Computed values

Ca-doped GaAs (F-43m, 3.4×10²⁰ cm⁻³, 1.56% of Ga sites substituted), periodic charge-neutral doping, pristine r2SCAN lattice constants, SOC not included | r2SCAN (remark: the same calculation in HSE06 missed its lab check) | doping-induced increase in optical bandgap 0.233 eV | optical m* for p-type carriers 0.542 m0 | unscreened plasma frequency 0.934 eV